Computed values

| compound | space group | method | remark | formation energy per atom [eV per atom] |
|---|---|---|---|---|
| trigonal TiTaC | No. 157 | SevenNet-0 (machine-learned potential) | - | -0.7 |
| tetragonal RhV5Si2 | No. 115 | r2SCAN meta-GGA | - | -0.6 |
| trigonal Lu2CN2O2 | No. 164 | GGA-PBEsol | - | -2.2 |
| orthorhombic MoBiN3 | No. 63 | mBEEF | - | 0.2 |
| rhombohedral GaIn2B6 | No. 166 | WC | - | 0.5 |
| cubic PtCuTiMg | No. 216 | GGA-PBEsol | - | -0.5 |
| Ga2AlSb2As | Imm2 | mBEEF | - | -0.3 |
| tetragonal CuPt2Mo | No. 123 | WC | - | -0.3 |
| Cs6OPo2 | P-3m1 | MS-B86bl | - | -0.9 |
| orthorhombic WNb2CN2 | No. 38 | optB88-vdW | - | -0.9 |
| Hf5Ta | P-62m | HSE06 hybrid DFT | - | 0.1 |
| cubic AlRh2Hf | No. 225 | GGA-PBEsol | - | -1.0 |
| orthorhombic CuAu5 | No. 47 | HSE06 hybrid DFT | - | 0.0 |
| LuCo2B2 | Fddd | r2SCAN+rVV10 | doubtful: it includes the strain energy of another functional's geometry | -0.5 |
| trigonal NiRu | No. 164 | MS-B86bl | - | 0.1 |
| tetragonal Al4C2SSe | No. 82 | GGA-PBEsol | - | -0.5 |